Computed values

Crystal; Space group; System; Theory; Remark; Result
tetragonal SrC2; -; -; HSE06@PBE; -; calculated direct gap Eg,dir 3.765 eV
HfTa2NbN4; No. 156; 10% unlike-species pairs, P3m1 ordering; LDA; -; N(E) within ~0.4 eV of EF 0.244 states/eV per atom
CsAuC2N2; No. 148; -; r2SCAN; -; cell volume per atom 28.6 Å³/atom
Mg2CdZn3O6; Cm; -; LDA; doubtful; directionally averaged hole effective mass (harmonic mean) 0.792 m_0
Cu2CdO4; No. 160; -; SevenNet-0 (machine-learned potential); -; cell volume per atom 11.8 Å³/atom
ZrSnS4; -; two-dimensional structure; PBEsol; -; electron affinity (EA) 6.36 eV
Nb8MnOs6; No. 35; -; PBE; -; max. atomic spin moment ms 2.170 μB
In4P2NSb; No. 8; -; r2SCAN; -; "theoretical density 5.524 g/cm3; average nearest-neighbor distance ⟨dNN⟩ 2.408 angstrom; a 13.61 angstrom; unit-cell edge length b 4.113 angstrom; unit-cell parameter c 7.182 angstrom; lattice angle β of the conventional cell 100.6 °"